DFT results

With PET-OMat-S (machine-learned potential), we obtain for orthorhombic IrTbSi2 [Immm, No. 71] (uniaxial strain ∥ [100]: -1%) an energy relative to the unstrained cell of 0.968 meV/atom and a uniaxial stress, positive in tension of -1.692 GPa.
Calculations on rocksalt titanium nitride [Fm-3m, No. 225] (strained +4.5% in shear between [001] and [110]) with PET-MAD-S 1.6 (machine-learned potential) yield an energy relative to the unstrained cell of 7.135 meV/atom and a shear stress of 5.378 GPa.